{"formula": "single-layer molybdenum ditelluride/silver(111) interface", "xc": "r²SCAN+rVV10", "change of vacuum level on adding the sheet [eV]": -0.325}
{"formula": "single-layer WSSe (S side down)/tungsten(111) interface", "xc": "r²SCAN+rVV10", "remark": "the sheet didn't stay whole", "change of vacuum level on adding the sheet [eV]": -0.158}
{"formula": "monolayer PdSe2 on Ag(110)", "xc": "r²SCAN+rVV10", "remark": "the sheet didn't stay whole", "change of vacuum level on adding the sheet [eV]": 0.544}
{"formula": "single-layer gallium telluride/silver(100) interface", "xc": "r²SCAN+rVV10", "change of vacuum level on adding the sheet [eV]": -0.266}